BaSrIn4O8 (space group #162) | HSE06 hybrid DFT | computed lowest direct band-gap energy E_dir 2.796 eV